Calculated properties

[PET-OMAD-S (machine-learned potential)] B2InO6Tl (R-3), -2% biaxial strain in the (11-20) plane: energy relative to the unstrained structure = 6.078 meV per atom, avg. in-plane stress (+ = tension) = -4.524 GPa
[SevenNet-0 (machine-learned potential)] zinc-blende BeS (F-43m), -1.5% biaxial strain in the (111) plane: energy relative to the unstrained structure = 4.186 meV per atom, avg. in-plane stress (+ = tension) = -3.154 GPa